First-principles data

Q: What does r²SCAN give for TiHfCo12Si8 (P-6m2)?
A: The density ρ is 7.616 g cm⁻³, the average nearest-neighbour interatomic distance is 2.282 Å, the cell parameter a is 6.460 Å, the c lattice constant is 6.988 Å, the average bond length from Ti to its 12 closest atoms is 2.819 Å and the average bond length from Hf to its 12 closest atoms is 2.834 Å.

Task: estimate the r2SCAN+SOC result for arsenic on the germanium site (AsGe) (9-fold site) in Sr<sub>5</sub>Ge<sub>3</sub> (No. 140) (1 out of 12) (remark: doubtful: it includes the strain energy of another functional's geometry).
Answer: ΔE<sub>sub</sub> -1.34 eV

Task: estimate the SevenNet-l3i5 (machine-learned potential) result for Mg4Pt4Zn3In (P-43m).
Answer: transverse acoustic velocity v<sub>T</sub> in polycrystalline form 0.974 km/s and elastic Debye temperature θ<sub>D</sub> 122.4 K

Task: estimate the GGA-PBEsol result for a neutral Ge-on-Ti antisite (14-fold site) in Ti6IrGe2 (P-62m) (27-atom cell, from the pure elements).
Answer: E<sub>form</sub> 0.32 eV

Q: What does SG4 give for Mo<sub>3</sub>TaNb<sub>12</sub> (No. 38)?
A: The V/N is 17.0 Å3/atom.

When undoped Cu3N (Pm-3m) is measured, the band gap is 1.75 eV.
Q: What does HSE give for magnesium on the copper site (MgCu) in anti-ReO3 copper nitride (1 out of 24)?
A: The computed widest DOS gap near the Fermi level E<sub>F</sub> is 0.811 eV and the computed gap between the highest occupied and lowest unoccupied levels is 0.000 eV.

Q: What does r2SCAN+rVV10 give for iron on the germanium site (FeGe) (site 2 of 2) in ordered Sn<sub>0.25</sub>Ge<sub>0.75</sub>O<sub>2</sub> (No. 12) (1 out of 9)?
A: The total magnetic moment per cell is 4 μ_B and the highest spin moment of any atom is 3.237 μ_B.

Task: estimate the SevenNet-l3i5 (machine-learned potential) result for GaAuAg<sub>2</sub>F<sub>6</sub> (No. 12).
Answer: G<sub>H</sub> 13.44 GPa, E<sub>Hill</sub> 36.42 GPa, isotropic Poisson ratio (VRH) 0.355, longitudinal sound velocity v<sub>l</sub> (polycrystalline) 3.029 km/s, transverse acoustic velocity v<sub>T</sub> in polycrystalline form 1.438 km/s and elastic Debye temperature θ<sub>D</sub> 194.3 K

Q: What does PBEsol+D3 give for Cd5S4Se (R-3m)?
A: The computed gap between the highest occupied and lowest unoccupied levels is 0.000 eV.

Q: What does PBEsol+DMFT give for the (0 1 0) facet of Cr<sub>2</sub>FeSe<sub>4</sub> (No. 12) (film thickness 5.4 Å)?
A: The largest long-lived d-shell local moment in the paramagnetic state is 3.414 μ_B and the largest instantaneous d-shell moment m<sub>inst</sub> is 3.625 μ_B.

Q: What does BEEF-vdW give for Si substituting for In in Pd2ZnIn (P4/mmm) (1 in 8)?
A: The DOS within ~0.4 eV of E<sub>F</sub> is 0.348 states/eV per atom.

Q: What does r²SCAN give for IrSr<sub>3</sub>N<sub>3</sub> (No. 176)?
A: The cell parameter a is 7.685 Å and the c lattice constant is 5.296 Å.

Task: estimate the GGA-PBEsol result for Y2ScGa6 (P6/mmm).
Answer: E<sub>f</sub> -0.65 eV atom⁻¹

Q: What does GGA-PBEsol give for Pt<sub>2</sub>W<sub>5</sub>Cr (No. 115)?
A: The E<sub>f</sub> is 0.00 eV atom⁻¹.

Task: estimate the r²SCAN result for Mg substituting for Cu in Sr2CuZn2Sb3 (P63/mmc) (1 in 6).
Answer: cell parameter a 4.543 Å, c lattice constant 24.29 Å, mean dopant–neighbour distance over the 3 closest atoms 2.716 Å and atomic volume change ΔΩ/Ω<sub>0</sub> 1.254 %

Task: estimate the HISS result for the (0 1 0) facet of Zn<sub>2</sub>Hg<sub>3</sub>SeTe<sub>4</sub> (No. 44) (film thickness 4.4 Å).
Answer: IP 5.66 eV

Task: estimate the r2SCAN+D3(BJ)-ATM result for a neutral zinc vacancy (VZn) in ZnCd<sub>3</sub>S<sub>2</sub>Te<sub>2</sub> (No. 6) (32-atom simulation cell, with respect to the elemental phases).
Answer: E<sub>form</sub> 3.08 eV

Q: What does LAK give for Ga<sub>6</sub>IrCa (No. 123) (remark: doubtful: it includes the strain energy of another functional's geometry)?
A: The E<sub>f</sub> is -0.42 eV atom⁻¹.

Q: What does r²SCAN give for In<sub>2</sub>Ni<sub>5</sub>Cu (No. 38)?
A: The spectral reflectance at 589 nm is 60.11 %, the n(589 nm) is 2.298, the optical constant k at λ = 589 nm is 3.488, the n(193 nm) is 1.400 and the optical constant k at λ = 193 nm is 1.899.

Q: What does rVV10 give for H<sub>2</sub>P<sub>2</sub>ZrO<sub>6</sub> (No. 147)?
A: The computed lowest direct bandgap is 4.533 eV.

Task: estimate the SevenNet-0 (machine-learned potential) result for a neutral palladium-on-germanium antisite (PdGe) (site 2 of 3) in RhPd<sub>3</sub>Y<sub>2</sub>Ge<sub>4</sub> (No. 115) (40-atom simulation cell, with respect to the elemental phases).
Answer: E<sub>form</sub> -0.34 eV

Q: What does HSE give for the (1 1 0) facet of W<sub>8</sub>V (No. 139) (film thickness 6.6 Å)?
A: The work function is 4.94 eV.

Q: What does PBEsol+D3(BJ) give for the (11-20) facet of ZnHgMg<sub>2</sub>S<sub>4</sub> (No. 156) (film thickness 6.0 Å) (remark: doubtful: it includes the strain energy of another functional's geometry)?
A: The E<sub>surf</sub> is 0.76 J/m2.

Task: estimate the SevenNet-l3i5 (machine-learned potential) result for TiNb<sub>2</sub>C<sub>3</sub> (No. 12).
Answer: min. optical phonon freq. at Γ (imag. as negative) 140.8 cm-1

Task: estimate the SOGGA result for indium on the iridium site (InIr) in IrTi<sub>3</sub>O (No. 140) (1 out of 8) (remark: doubtful: it includes the strain energy of another functional's geometry).
Answer: ΔE<sub>sub</sub> 1.44 eV

Q: What does r²SCAN give for aluminum on the zinc site (AlZn) (5-fold site) in SnZn<sub>3</sub>Pt<sub>4</sub>Ca<sub>2</sub> (No. 115) (1 out of 12)?
A: The cell parameter a is 4.222 Å, the c lattice constant is 10.82 Å, the mean dopant–neighbour distance over the 5 closest atoms is 2.455 Å and the atomic volume change ΔΩ/Ω<sub>0</sub> is -0.089 %.

Q: What does GGA-PBEsol give for the (110) surface of Sc2Cu2Sn (Cmmm) (15.8 Å film)?
A: The DOS within ~0.2 eV of E<sub>F</sub> is 0.805 states/eV per atom.

Q: What does GGA-PBEsol give for indium on the zinc site (InZn) (next to 9 Ni and 3 Zn) in Zn<sub>4</sub>Ni<sub>3</sub> (No. 176) (1 out of 16)?
A: The DOS within ~0.4 eV of E<sub>F</sub> is 0.522 states/eV per atom.

Task: estimate the DD-r2SCANH result for Cd<sub>2</sub>Ba<sub>2</sub>P<sub>2</sub>BrCl (No. 6).
Answer: computed electronic band gap 2.31 eV

Q: What does BEEF-vdW give for the (0001) facet of Zn<sub>6</sub>Ti (No. 166) (film thickness 20.7 Å)?
A: The DOS within ~0.2 eV of E<sub>F</sub> is 0.490 states/eV per atom.

Q: What does HSE12s give for silicon on the carbon site (Si<sub>C</sub>) in AlV<sub>4</sub>C<sub>2</sub>P (No. 187) (1 out of 8)?
A: The DOS within ~0.4 eV of E<sub>F</sub> is 0.306 states/eV per atom.

Task: estimate the r²SCAN result for Ti3Mn4Cr (Im-3m) (remark: doubtful).
Answer: V/N 15.4 Å3/atom